InP (F-43m) with Be on 3.7% of the In sites (7.3×10²⁰ cm⁻³), periodic array of neutral dopants, at the undoped r2SCAN+rVV10 lattice, no spin-orbit coupling / TASK on r²SCAN geometries (remark: not checked against measurements) / free-hole-to-acceptor ratio p/NA 1